Q: What does PBE+D3 give for Ga3P2As [P3m1] (+1.6% biaxial strain parallel to (0001))?
A: The mean electron mass is 0.19 m_e.

Q: What does GGA-PBE give for InGa3O6 [Cm] (remark: doubtful: it includes the strain energy of another functional's geometry)?
A: The energy of formation is -1.7 eV/atom.

Task: estimate the GGA-PBE result for Ni3Pt2Fe4Mn [Pm] (ε_[010] = -1%, uniaxial).
Answer: volume 13 Å³/atom

Q: What does LDA give for V3Zr2N5 [R-3m] (remark: doubtful)?
A: The largest spin moment on one atom is 0.000 μB.

Q: What does GGA-PBEsol give for double perovskite NbScBa2O6 (-1.6% biaxial strain parallel to (001))?
A: The energy relative to the unstrained cell is 8.271 meV/atom and the mean in-plane stress, positive in tension is -5.933 GPa.

Task: estimate the r²SCAN result for yttrium orthoniobate [P2_1/c] (+1.2% biaxial strain parallel to (001)).
Answer: energy relative to the unstrained cell 3.069 meV/atom and mean in-plane stress, positive in tension 3.366 GPa

Task: estimate the GGA-PBEsol result for MoZrN2 [P-3m1].
Answer: volume 11 Å³/atom

Q: What does LDA give for ordered Ge0.75Si0.25 [R3m] (-0.75% biaxial strain parallel to (0001))?
A: The lowest optical phonon at the zone centre (negative if imaginary) is 70.78 cm⁻¹.